r2SCAN+rVV10 predicts that the band of the Si-O stretch of OH bonded to Mo and Si (mixed with the bend of OH bonded to Si; motion of the slab's own bonds; 2 modes per cell) at the reacting site after the step Mo(CO)6 → Mo(CO)5* + CO on low-cristobalite SiO2(101) (single-silanol coverage: 4.9 nm⁻²) (cell area 1.6 nm²) (remark: such values missed their lab check in r2SCAN+rVV10; the product may have lower forms) has an ω_harm (intensity-weighted mean) of 889 cm⁻¹ and a harmonic vibrational frequency upon H-to-D isotopic substitution of 842 cm⁻¹.
r2SCAN+rVV10 predicts that the band of the antisymmetric deformation of CH3 bonded to C (mixed with the C-O stretch of O bonded to C and Ru; bend of CH bonded to two C and Ru; the 2nd highest in wavenumber of 3 such; one mode per cell) at the reacting site after the step Cu(acac)2 → Cu(acac)* + acac* on adsorbate-free Ru(0001) (cell area 1.0 nm²) (remark: such values missed their lab check in r2SCAN+rVV10; the product may have lower forms) has a wave number (harmonic) of 1402 cm⁻¹.